First-principles data

## amorphous InGaZnO4 of low density (5.24 g/cm³), O atom (bonded to 2 In, 1 Ga and 1 Zn at 1.83 to 2.63 Å), defect-free, quenched sample 2
r²SCAN results
remark: such values missed their lab check; a learned potential made the glass
quadrupole coupling C_Q of ¹⁷O: 4.22 MHz
field-gradient asymmetry η: 0.04